DFT results

Task: estimate the DFT-PBEsol result for Nb2TaSiGe5 (C2).
Answer: incompressibility 166 GPa

Q: What does PET-OMat-S (machine-learned potential) give for Co3 Cu1 (P-6m2)?
A: The incompressibility is 172 GPa.

Task: estimate the EAM (force field) result for Fe5 Ni3 Pd1 Pt1 (Amm2).
Answer: incompressibility 149 GPa

Q: What does DFT-PBEsol give for Ge1 Ni2 Pt1 Sc4 (R-3m)?
A: The incompressibility is 121 GPa.

Q: What does DFT-r2SCAN give for Ag4 Cd1 Sc5 (P4/mmm)?
A: The incompressibility is 85 GPa.

Task: estimate the PET-OMat-S (machine-learned potential) result for Co7 Pt1 (Fmm2).
Answer: incompressibility 166 GPa

Q: What does PET-OMAD-S (machine-learned potential) give for GeBi2Se2Te2 (R-3m) (remark: doubtful: it relaxed to a cell whose proportions differ from the given one's by over 8%)?
A: The incompressibility is 45 GPa.

Task: estimate the DFT-PBEsol result for InAl4P4Sb (Imm2) (on the lattice of InAl4P4As).
Answer: incompressibility 91 GPa

Task: estimate the PET-OMat-S (machine-learned potential) result for Be3 Hg5 S7 Se1 (P3m1).
Answer: incompressibility 55 GPa

Task: estimate the SevenNet-0 (machine-learned potential) result for Ag4PdCu3 (C2/m).
Answer: incompressibility 104 GPa

Task: estimate the MACE-MPA-0+D3(BJ) (machine-learned potential) result for Mg4Nb2S9 (P63/m).
Answer: incompressibility 71 GPa

Task: estimate the SevenNet-0 (machine-learned potential) result for ReB3 (rhenium triboride) (R-3m) (remark: doubtful: it relaxed to a cell whose proportions differ from the given one's by over 8%).
Answer: incompressibility 452 GPa

Q: What does PET-MAD-S 1.6 (machine-learned potential) give for Y5PAs4 (Immm)?
A: The incompressibility is 78 GPa.

Q: What does PET-OMAD-S (machine-learned potential) give for C1 Ge6 Si5 (Pm)?
A: The incompressibility is 83 GPa.

Q: What does DFT-PBEsol give for La3 O1 (P6322)?
A: The incompressibility is 50 GPa.

Task: estimate the MACE-MPA-0 (machine-learned potential) result for Bi1 Sc1 Zr1 (I4/mmm).
Answer: incompressibility 73 GPa

Q: What does PET-OMat-S (machine-learned potential) give for Ag1 Au2 Ta3 Zn6 (Cmmm)?
A: The incompressibility is 128 GPa.

Q: What does DFT-r2SCAN give for Sc4Ni3In (R-3m) (on the lattice of Sc4Pd3In)?
A: The incompressibility is 66 GPa.

Q: What does DFT-HSE06 give for Ba1 Ca1 O8 Y4 (F-43m)?
A: The incompressibility is 115 GPa.

Q: What does DFT-PBEsol give for Mn16PbGe (C2/m)?
A: The incompressibility is 251 GPa.

Q: What does SevenNet-0 (machine-learned potential) give for C2 Hf1 N2 W2 Zr1 (C2/m)?
A: The incompressibility is 278 GPa.

Task: estimate the DFT-r2SCAN result for Mg1 Nb2 S4 (Imm2) (at p = 4 GPa).
Answer: incompressibility 112 GPa

Q: What does DFT-r2SCAN give for Hg2 S7 Zn5 (R3m)?
A: The incompressibility is 71 GPa.

Q: What does EAM (force field) give for Co3 Ni1 Pd4 (Pmm2)?
A: The incompressibility is 172 GPa.

Q: What does DFT-PBEsol give for Au1 Ca1 Ga1 Zn2 (I4mm) (at the lattice parameters of SrAuZn2Ga)?
A: The incompressibility is 54 GPa.

Q: What does DFT-r2SCAN give for Ca1 Cd2 S3 (C2/m)?
A: The incompressibility is 74 GPa.

Q: What does PET-OMat-S (machine-learned potential) give for Cd2Be4Se3Te3 (P3m1)?
A: The incompressibility is 51 GPa.

Q: What does MACE-MPA-0 (machine-learned potential) give for Co1 Mn14 Ru1 (P4/mmm)?
A: The incompressibility is 131 GPa.

Task: estimate the SevenNet-l3i5 (machine-learned potential) result for Au1 Cu1 Mg3 Y2 (C2) (C2-type ordering).
Answer: incompressibility 45 GPa

Task: estimate the DFT-HSE06 result for Ba2 Sr1 Te4 Y1 (P2/m).
Answer: incompressibility 39 GPa

Q: What does r2SCAN+rVV10 give for Ga2 S1 Se2 (R3m) (remark: doubtful: the cells may differ in a second way, such as a distortion that only some of them made, so their differences needn't come from the stated change)?
A: The incompressibility is 40 GPa.

Q: What does PET-MAD-S 1.6 (machine-learned potential) give for Cu12Sn3Sb (Fmm2)?
A: The incompressibility is 108 GPa.